DFT results

## InAl3As3Sb (Cm, No. 8), (0 1 0)-oriented surface, 10.4 Å slab
PBEsol results
γ_surf: 0.66 J/m^2

## BaCu2In (R-3m, No. 166), Cd atom occupying an In lattice site (Cd_In), 1-in-8 replacement
MACE-MPA-0 (machine-learned potential) results
energy of substitution: 0.36 eV

## SnSi7C2 (Cm, No. 8), neutral Li at an interstitial site (Li_i), supercell of 30 atoms
GFN1-xTB (tight binding) results
density of electronic states g(E) within roughly 0.4 eV on either side of the Fermi level: 0.190 states/eV per atom

## La2Y4Sn3O2 (I4/mmm, No. 139), (1 0 1)-oriented surface, 13.7 Å slab
r2SCAN results
⟨dNN⟩: 2.619 Å
slab thickness between the outermost nuclei: 13.09 Å
smallest interatomic separation: 2.307 Å